{"formula": "Be3P2", "sg": "I-42d", "case": "ion: Be, by: vacancy, directions: 1", "xc": "a learned potential (on structures that it relaxed and DFT didn't)", "diffusion barrier of beryllium vacancies along the easiest route, computed with a machine-learning force field (MLFF) [eV]": 0.62}